tetragonal Hg2PbSe5Zn2 (#119); hybrid DFT (HSE06); enthalpy of formation -0.5 eV/atom
orthorhombic BrClLuScTe2 (#25), (001) plane strained biaxially by +3%, remaining dimensions unchanged; PET-OMAD-S+D3(BJ) (machine-learned potential) (remark: without LO-TO splitting); maximum zone-center phonon frequency (no LO-TO splitting) 270 cm-1
tetragonal Cu2LaLuO2Te2 (#99); DFT (r2SCAN); calculated E_g (direct) 1.582 eV
tetragonal CdSe5Sn4 (#87); DFT (PBEsol); volume per atom 26 Å3/atom
cubic Hf3N4 (I-43d); DFT-LDA; optical anisotropy Δn (n_e − n_o) 0.000
orthorhombic Cu2O3Sr (#59), uniaxially strained by -1% along [001]; DFT (PBEsol); volume per atom 13 Å3/atom
trigonal PtS6SnTi (#156); rVV10; elastic stiffness coefficient c33 38.28 GPa; elastic stiffness coefficient c44 12.36 GPa; ν_VRH 0.258
tetragonal H2PtZr2 (#139); DFT (PBEsol); volume per atom 13 Å3/atom
Mg2Zn3S5 (I4/mmm); B3PW91; calculated VBM–CBM gap 1.5 eV
hexagonal SeSnTeZn (#186); r2SCAN+rVV10; lowest q = 0 optical phonon frequency ν_opt (minus sign if imaginary) 15.43 cm-1
hexagonal BaSi2 (#191), (11-20)-plane biaxial strain: -3%; rSCAN; DOS near E_F (about ±0.2 eV) 0.533 states/eV per atom; average electron speed at the Fermi level 5.829 10⁵ m/s
TaV2W3C3 (P3m1); PET-OMat-S (machine-learned potential); volume per atom 12 Å3/atom